Computed values

Q: What does LDA give for a (010)-oriented surface of ordered Mg0.5Cd0.5Se (Cm, #8) (6.4 Å thick layer)?
A: The conduction band minimum below the vacuum level is 3.97 eV.